Calculated properties

compound  case  method  remark  ΔE_seg for the lowest-energy segregation site, bulk NiAl substitutional reference (negative = attractive) [eV]
Σ3 (111)[1-10] symmetric tilt CSL boundary in CsCl-type NiAl with Al substituted by Ni  0.57 nm² per antisite atom  DFT-r2SCAN  not checked against measurements  -0.08
Al-site Cl at the commensurate NiAl(110)/TaN(0001) heterointerface, with TaN in the WC structure type and Ta-terminated  one solute per 1.51 nm² of interface, lattice-matched at 13:20 surface cells with a 16.1° twist, mismatch strain of 1.5% and -0.6% taken up by TaN  RPBE  not checked against measurements; an idealized interface, with no sites tried inside the TaN; the solute relaxes over 1 Å off that site  -1.69